Calculated properties

| formula | symmetry | method | remark | formation enthalpy [eV atom⁻¹] | measured |
|---|---|---|---|---|---|
| Rh₆BaSi₄ | No. 187 | PET-MAD-S 1.6 (machine-learned potential) | - | -0.83 | - |
| Cu6TaVTe8 | P-4m2 | DFT (PBEsol) | - | -0.21 | - |
| Mg3HgO4 | P4/mmm | r²SCAN+rVV10 | doubtful: it includes the strain energy of another functional's geometry | -2.22 | - |
| TaTi₃Ge₂ | No. 164 | DFT (r2SCAN) | - | -0.54 | - |
| PbZn₅ | No. 155 | SevenNet-0 (machine-learned potential) | - | 0.11 | - |
| ordered Ba₂Sb₀.₅P₀.₅ | No. 63 | DFT (LDA) | doubtful: it includes the strain energy of another functional's geometry | -0.84 | - |
| TaSi₄C₄Sn | No. 156 | RPA@r²SCAN | doubtful: it includes the strain energy of another functional's geometry | 0.12 | - |
| ZnMgGe₂O₆ | No. 15 | MACE-MPA-0 (machine-learned potential) | - | -2.01 | - |
| Na₃Fr₂BrCl₄ | No. 8 | DFT (r2SCAN) | - | -2.06 | - |
| Al₄Ga₂AuLa | No. 123 | DFT (r2SCAN) | - | -0.55 | - |
| Pb₂Cs₂Cl₅Br | No. 38 | BEEF-vdW | - | -1.68 | - |
| CdRbP | No. 129 | DFT (PBEsol) | - | -0.34 | - |
| SnCuAsSb | No. 160 | PBEsol+D3(BJ) | doubtful: it includes the strain energy of another functional's geometry | 0.21 | - |
| Ga5AlN5As | P3m1 | PET-MAD-S 1.6 (machine-learned potential) | - | -0.53 | - |
| AgPtRhNb | No. 119 | DFT (r2SCAN) | - | -0.38 | - |
| SnHgBa | No. 187 | OFR2 | - | -0.64 | - |
| WAl₆O₁₂ | No. 148 | r²SCAN+D3(BJ)-ATM | doubtful: it includes the strain energy of another functional's geometry | -3.00 | - |
| ZnPdAgMg | No. 216 | WC | - | -0.41 | - |
| potassium hexafluoroantimonate | No. 225 | DFT (PBEsol) | - | -2.59 | - |
| SnCu₃ | No. 221 | SevenNet-0 (machine-learned potential) | - | 0.02 | SnCu3 (ε): formation enthalpy -31 kJ/mol (298 K) |
| AgBaP | No. 109 | DFT (LDA) | doubtful: it includes the strain energy of another functional's geometry | -0.75 | - |
| lithium perrhenate | No. 82 | MACE-MPA-0 (machine-learned potential) | doubtful | -1.98 | LiReO4 (phase not stated): formation enthalpy -253.4 kcal/mol (298 K) |
| AlGaSrTe₄ | No. 125 | DFT (r2SCAN) | - | -0.96 | - |
| L12 PtNi3 | Pm-3m | hybrid DFT (HSE06) | - | -0.23 | - |